Calculated properties

According to PBEsol, a neutral vacant platinum site in Pt2B (space group Fddd) (24-atom simulation cell, B-rich chemical potentials) has a formation energy of 1.26 eV.

According to r2SCAN+D3(BJ)-ATM, a neutral S vacancy (site 1 of 3) in Zn7S5Se2 (space group Imm2) (28-atom cell, from the pure elements) has a formation energy of 4.17 eV.

At the HSE06 level, a neutral vacant indium site (9-fold site) in In5Ga2Sn4 (space group C2/m) (33-atom simulation cell, with respect to the elemental phases) (remark: doubtful: it includes the strain energy of another functional's geometry) shows a formation energy of 0.20 eV.

According to r2SCAN, a neutral tin self-interstitial in SnSi4CGe4 (space group I-4m2) (50-atom simulation cell, with respect to the elemental phases) has a formation energy of 4.43 eV.

At the MACE-MPA-0 (machine-learned potential) level, a neutral vacant oxygen site (next to 2 Mg and 2 Zr) in Mg2ZrO4 (space group C2/m) (42-atom simulation cell, with respect to the elemental phases) shows a formation energy of 6.22 eV.

According to PBEsol, a neutral vacant oxygen site in Rb3PtO4 (space group I4/mmm) (32-atom simulation cell, with respect to the elemental phases) has a formation energy of 0.84 eV.

At the MACE-MPA-0 (machine-learned potential) level, a neutral Cu vacancy in Ag2CuPO4 (space group P1) (32-atom cell, from the pure elements) shows a formation energy of 0.27 eV.

At the PBEsol+D3 level, a neutral Sb-on-As antisite (site 1 of 4) in In4Al3As4Sb3 (space group Imm2) (28-atom cell, from the pure elements) (remark: doubtful: it includes the strain energy of another functional's geometry) shows a formation energy of 0.39 eV.

According to PET-OMat-S (machine-learned potential), a neutral vacant silicon site (site 4 of 5) in ordered Sn0.5Si2.5Ge2C (space group P1) (24-atom simulation cell, with respect to the elemental phases) has a formation energy of -0.39 eV.

According to HSE06, neutral antisite silver on the magnesium sublattice in CsMgAgSe2 (space group C2/m) (30-atom simulation cell, with respect to the elemental phases) (remark: doubtful: it includes the strain energy of another functional's geometry) has a formation energy of 3.47 eV.

According to WC, a neutral Ba vacancy (next to 7 Zn) in Ba4AgZn3 (space group Pmm2) (32-atom cell, from the pure elements) (remark: doubtful: it includes the strain energy of another functional's geometry) has a formation energy of 2.65 eV.

At the r2SCAN+SOC level, a neutral Ti-on-Si antisite (site 2 of 2) in Ti2Si2MoC5 (space group R3m) (40-atom cell, from the pure elements) (remark: doubtful: it includes the strain energy of another functional's geometry) shows a formation energy of -0.14 eV.

At the r2SCAN level, a neutral vacant tin site (site 1 of 3) in La2Ag3CuSn4 (space group P-4m2) (30-atom simulation cell, with respect to the elemental phases) (remark: doubtful: it includes the strain energy of another functional's geometry) shows a formation energy of 0.71 eV.

At the WC level, a neutral vacant selenium site (site 1 of 2) in Pb4SnSe2Te3 (space group Imm2) (30-atom simulation cell, with respect to the elemental phases) (remark: doubtful: it includes the strain energy of another functional's geometry) shows a formation energy of 2.58 eV.

At the HSE06 level, a neutral vacant copper site in Ca3Ni6Cu2Al (space group C2/m) (36-atom simulation cell, with respect to the elemental phases) (remark: doubtful: it includes the strain energy of another functional's geometry) shows a formation energy of 0.97 eV.

At the LDA level, a neutral V vacancy (15-fold site) in V5P3 (space group P63/mcm) (32-atom cell, P-rich) (remark: doubtful: it includes the strain energy of another functional's geometry) shows a formation energy of 0.64 eV.

According to r2SCAN, a neutral boron interstitial in SrAu3In3 (space group Pmmn) (28-atom simulation cell, with respect to the elemental phases) (remark: doubtful) has a formation energy of 2.13 eV.

According to PBEsol, a neutral vacant germanium site (site 1 of 6) in Sn4Ge3 (space group P1) (28-atom simulation cell, Sn-rich chemical potentials) (remark: doubtful: a label or description may not fit the structure that was computed) has a formation energy of 1.13 eV.

According to rVV10, a neutral vacant selenium site (site 3 of 4) in SnPt3Se8 (space group C2/m) (24-atom simulation cell, with respect to the elemental phases) (remark: doubtful: it relaxed to a cell whose proportions differ from the given one's by over 8%) has a formation energy of 1.84 eV.

According to SevenNet-0 (machine-learned potential), a neutral vacant cobalt site in D019 Co3Pt (24-atom simulation cell, Pt-rich chemical potentials) has a formation energy of 0.93 eV.

At the PBEsol level, a neutral vacant aluminum site in PdCuAl2 (space group P4/mmm) (32-atom simulation cell, with respect to the elemental phases) (remark: doubtful) shows a formation energy of 1.38 eV.

At the PET-OMat-S (machine-learned potential) level, neutral antisite tin on the gold sublattice (12-fold site) in Au7GaSn2Sb2 (space group I4/mmm) (24-atom simulation cell, with respect to the elemental phases) shows a formation energy of 0.61 eV.

At the HSE06 level, a neutral K vacancy in K2PdF6 (space group P-3m1) (27-atom cell, from the pure elements) (remark: doubtful: it includes the strain energy of another functional's geometry) shows a formation energy of 7.49 eV.

At the PBEsol level, neutral antisite niobium on the tantalum sublattice in ordered KTa0.75Nb0.25O3 (space group Im-3m) (40-atom simulation cell, with respect to the elemental phases) shows a formation energy of 0.72 eV.

At the HSE06 level, a neutral vacant zirconium site (site 1 of 2) in Zr2Ta2WC5 (space group Cm) (30-atom simulation cell, with respect to the elemental phases) (remark: doubtful: it includes the strain energy of another functional's geometry) shows a formation energy of 5.73 eV.

At the HSE06 level, neutral antisite copper on the molybdenum sublattice (next to 9 Al and 3 Cu) in Mo2CuAl9 (space group P312) (36-atom simulation cell, with respect to the elemental phases) (remark: doubtful: it includes the strain energy of another functional's geometry) shows a formation energy of -0.09 eV.

According to r2SCAN+SOC, a neutral hydrogen interstitial in RhAsP (space group P1) (36-atom simulation cell, with respect to the elemental phases) (remark: doubtful: it includes the strain energy of another functional's geometry) has a formation energy of 1.14 eV.

According to r2SCAN+D3(BJ)-ATM, a neutral vacant bromine site (1-fold site) in VS2N3Br2 (space group P-1) (32-atom simulation cell, with respect to the elemental phases) has a formation energy of 1.41 eV.

According to MACE-MPA-0 (machine-learned potential), a neutral vacant selenium site (site 2 of 4) in ordered W0.25Mo0.75Se2 (space group Imm2) (24-atom simulation cell, with respect to the elemental phases) (remark: doubtful: it includes the strain energy of another functional's geometry) has a formation energy of 2.38 eV.

According to r2SCAN, a neutral vacant sulfur site (next to 4 Cd and 2 Mg) in ordered Mg0.5Cd0.5S0.75Te0.25 (space group Cmmm) (32-atom simulation cell, with respect to the elemental phases) (remark: doubtful: it includes the strain energy of another functional's geometry) has a formation energy of 2.87 eV.

According to MS-B86bl, a neutral vacant indium site (site 1 of 4) in BaMg4In8 (space group C2/m) (26-atom simulation cell, with respect to the elemental phases) (remark: doubtful: it includes the strain energy of another functional's geometry) has a formation energy of 0.90 eV.

At the r2SCAN+D3(BJ) level, neutral antisite germanium on the tungsten sublattice (next to 3 Ge and 7 Si) in W3GeSi5 (space group Fmm2) (27-atom simulation cell, with respect to the elemental phases) shows a formation energy of 5.44 eV.